a free-standing (001) film of 6 cation layers cut from monoclinic (P21/c) ZrO2, 2×1 cell, bare, doped with 1 Ba for Zr and 1 O vacancy per 54 Å² cell, dopants in the middle layers
functional: one-shot HSE06 on r2SCAN+rVV10 orbitals and geometries
remark: not checked against measurements; the doped film is only metastable
incorporation energy per Ba dopant from rocksalt BaO, with monoclinic ZrO2 as by-product: 1.500 eV per Ba

slab model of the monoclinic HfO2 (001) surface (P21/c, free-standing, 6 cation layers), 2×1 cell, bare, doped with 1 Ba for Hf and 1 O vacancy per 53 Å² cell, dopants in the second cation layer
functional: PBEsol on r2SCAN+rVV10 geometries
remark: not checked against measurements
incorporation energy per Ba dopant from rocksalt BaO, with monoclinic HfO2 as by-product: 0.652 eV per Ba
vacuum-level offset of the doped film minus that of the undoped film (dopant-side face relative to the opposite face): 0.00 eV